[optB88-vdW] ZrSSe, nanosheet (remark: doubtful): VBM depth below vacuum = 6.05 eV
[GGA-PBE] PtIrMo6 (P-4m2), 2 + 2 superlattice: volume per atom = 15.6 Å3/atom
[GGA-PBEsol] Ca4AsPO (P4/mmm), 2 + 2 superlattice: direction-averaged hole mass m_h (harmonic mean) = 0.351 m_0
[PBE+D3(BJ)] InTe, nanosheet, two layers, turned 180°, Te over a hollow: calculated energy band gap = 0.89 eV